Computed values

## α-quartz SiO2 (P3221), +2% uniaxial strain along [0001], other dimensions held
non-SCC DFTB (tight binding) results
energy difference ΔE with respect to the unstrained lattice: 1.064 meV per atom
σ (uniaxial, tension positive): 1.373 GPa

## rhombohedral graphite (C), -0.75% biaxial strain in the (0001) plane
rev-vdW-DF2 results
energy difference ΔE with respect to the unstrained lattice: 4.007 meV per atom
average in-plane stress (σxx + σyy)/2 (tensile > 0): -9.702 GPa

## ZnCd5O6 (No. 164), +4.5% biaxial strain in the (0001) plane
PBEsol+D3 results
energy difference ΔE with respect to the unstrained lattice: 29.44 meV per atom
average in-plane stress (σxx + σyy)/2 (tensile > 0): 8.325 GPa

## CoFe3B4 (No. 6), -1.2% uniaxial strain along [010]
SevenNet-l3i5 (machine-learned potential) results
energy difference ΔE with respect to the unstrained lattice: 0.646 meV per atom
σ (uniaxial, tension positive): -2.123 GPa

## NiMoAl10 (P312), -1% biaxial strain in the (0001) plane
EAM (force field) results
energy difference ΔE with respect to the unstrained lattice: 1.579 meV per atom
average in-plane stress (σxx + σyy)/2 (tensile > 0): -1.590 GPa

## anatase TiO2 (No. 141), +1.5% shear strain between [110] and [001]
DFT (PBE) results
energy difference ΔE with respect to the unstrained lattice: 0.252 meV per atom
shear stress σs: 0.550 GPa

## Bi2SnSr (No. 139), -0.8% uniaxial strain along [110]
PET-OMAD-S (machine-learned potential) results
energy difference ΔE with respect to the unstrained lattice: 0.329 meV per atom
σ (uniaxial, tension positive): -0.438 GPa

## SnTiBa2O6 (No. 123), -2.4% biaxial strain in the (100) plane
PET-OMat-S (machine-learned potential) results
energy difference ΔE with respect to the unstrained lattice: 15.78 meV per atom
average in-plane stress (σxx + σyy)/2 (tensile > 0): -7.931 GPa

## Nb2SnMoS8, sheet, +3.2% uniaxial strain along a shortest lattice vector, other dimensions held
PET-OMat-S (machine-learned potential) results
energy difference ΔE with respect to the unstrained lattice: 7.427 meV per atom
2D uniaxial stress σ (positive in tension): 2.225 N/m

## MoSe2, two-dimensional (2D) nanosheet, +1% biaxial strain in its plane
MACE-MPA-0+D3(BJ) (machine-learned potential) results
energy difference ΔE with respect to the unstrained lattice: 2.543 meV per atom
average in-plane stress (tensile positive): 1.261 N/m

## VWTiC2 (No. 160), +1.2% biaxial strain in the (0001) plane
PET-MAD-S 1.6 (machine-learned potential) results
energy difference ΔE with respect to the unstrained lattice: 4.209 meV per atom
average in-plane stress (σxx + σyy)/2 (tensile > 0): 4.945 GPa

## Zn3GeO4 (No. 160), -0.5% biaxial strain in the (0001) plane
rev-vdW-DF2 results
energy difference ΔE with respect to the unstrained lattice: 0.472 meV per atom
average in-plane stress (σxx + σyy)/2 (tensile > 0): -1.027 GPa

## wurtzite BeTe, -2.4% biaxial strain in the (0001) plane
GFN1-xTB (tight binding) results
energy difference ΔE with respect to the unstrained lattice: 17.16 meV per atom
average in-plane stress (σxx + σyy)/2 (tensile > 0): -5.533 GPa

## ZrTiCu2 (Amm2), -1.6% biaxial strain in the (100) plane
EAM (force field) results
remark: doubtful: it relaxed to a cell whose proportions differ from the given one's by over 8%
energy difference ΔE with respect to the unstrained lattice: 4.823 meV per atom
average in-plane stress (σxx + σyy)/2 (tensile > 0): -3.281 GPa

## wurtzite ZnSe (P63mc), -3% biaxial strain in the (0001) plane
Stillinger-Weber (force field) results
energy difference ΔE with respect to the unstrained lattice: 15.36 meV per atom
average in-plane stress (σxx + σyy)/2 (tensile > 0): -3.974 GPa

## Mo2Se3Te (No. 156), -1.5% uniaxial strain along [11-20]
PBE+D3(BJ) results
energy difference ΔE with respect to the unstrained lattice: 2.486 meV per atom
σ (uniaxial, tension positive): -2.604 GPa

## AgNaK4Cl6 (No. 65), +1.12% shear strain between [010] and [001]
MACE-MPA-0+D3(BJ) (machine-learned potential) results
energy difference ΔE with respect to the unstrained lattice: 0.069 meV per atom
shear stress σs: 0.071 GPa

## Mo3WS4Se4 (No. 156), +2.4% biaxial strain in the (0001) plane
PET-OMat-S+D3(BJ) (machine-learned potential) results
energy difference ΔE with respect to the unstrained lattice: 15.58 meV per atom
average in-plane stress (σxx + σyy)/2 (tensile > 0): 5.428 GPa

## Nb3HfO8 (No. 65), +0.8% uniaxial strain along [100]
MACE-MPA-0 (machine-learned potential) results
energy difference ΔE with respect to the unstrained lattice: 0.726 meV per atom
σ (uniaxial, tension positive): 2.332 GPa

## GaBP2 (No. 160), -4.5% biaxial strain in the (0001) plane, other dimensions held
LAK results
energy difference ΔE with respect to the unstrained lattice: 60.09 meV per atom
average in-plane stress (σxx + σyy)/2 (tensile > 0): -14.26 GPa

## TiSiO4 (Cmmm), -3% biaxial strain in the (001) plane
DFT (LDA) results
energy difference ΔE with respect to the unstrained lattice: 27.49 meV per atom
average in-plane stress (σxx + σyy)/2 (tensile > 0): -16.75 GPa

## quadruple perovskite Ti4Cu3CaO12, +1.5% biaxial strain in the (001) plane, other dimensions held
SevenNet-0 (machine-learned potential) results
energy difference ΔE with respect to the unstrained lattice: 6.731 meV per atom
average in-plane stress (σxx + σyy)/2 (tensile > 0): 6.694 GPa

## zircon-type HfSiO4, +3.6% uniaxial strain along [100]
PET-MAD-S 1.6 (machine-learned potential) results
energy difference ΔE with respect to the unstrained lattice: 15.31 meV per atom
σ (uniaxial, tension positive): 12.00 GPa

## Ta2NbTi2C5 (No. 160), -3% uniaxial strain along [0001]
MACE-MPA-0 (machine-learned potential) results
energy difference ΔE with respect to the unstrained lattice: 14.28 meV per atom
σ (uniaxial, tension positive): -14.01 GPa